Calculated properties

## BiPtSbO6 (space group P-31c)
HSE06 with spin-orbit coupling, on the junction's k-mesh results
computed band gap of the junction's crystal, with spin-orbit coupling: 2.63 eV

## Li5Fe3As2O10 (space group P1)
r2SCAN+U results
volume: 9.4 Å³ per atom

## (3 1 0) Ta4MoC4 surface (space group I4/m)
r²SCAN results
surface energy: 2.09 J/m²

## Zn5Te4Se (space group Imm2)
r2SCAN+rVV10 results
shear modulus: 26 GPa
Young's modulus: 67 GPa